Q: What does PBEsol+DMFT give for Ti2Ru5Al3 in P2/m?
A: The largest lasting moment of a d shell in the paramagnet is 0.069 μB, the largest instantaneous moment of a d shell is 1.527 μB and the mass enhancement of the quasiparticles is 1.133.

Q: What does LDA give for NbNi2(001) in No. 139 (d_slab = 15.6 Å)?
A: The work function is 5.37 eV.

Q: What does r2SCAN give for neutral antisite Zr on the Nb sublattice (site 1 of 2) in ZrNb3C4 in No. 166 (32-atom simulation cell)?
A: The density of states within about 0.4 eV of the Fermi level is 0.309 states/eV per atom.

As measured, GeO2 (phase not stated) has a formation enthalpy of -536.8 kJ/mol (298 K).
Task: estimate the rSCAN result for GeO2 in No. 9 (remark: doubtful: it includes the strain energy of another functional's geometry).
Answer: formation energy -1.72 eV/atom

Q: What does PBEsol give for RbSnCl3(010) in No. 38 (d_slab = 15.2 Å) (remark: doubtful: the cells may differ in a second way, such as a distortion that only some of them made, so their differences needn't come from the stated change)?
A: The calculated band gap is 2.20 eV.

Q: What does r2SCAN give for TaRh(001) in No. 129 (d_slab = 6.0 Å)?
A: The mean distance to the nearest neighbour is 2.550 Å, the distance between the film's outermost nuclei is 3.904 Å and the shortest distance between two atoms is 2.550 Å.

Task: estimate the rVV10 result for ZrTi2SnSe8 in No. 12.
Answer: density of states within about 0.4 eV of the Fermi level 0.340 states/eV per atom

Task: estimate the r2SCAN+rVV10 result for a neutral In monovacancy (site 1 of 3) in In3Ga2N5 in No. 160 (pure-element reservoirs, 30-atom supercell) (remark: doubtful: it includes the strain energy of another functional's geometry).
Answer: formation energy 6.33 eV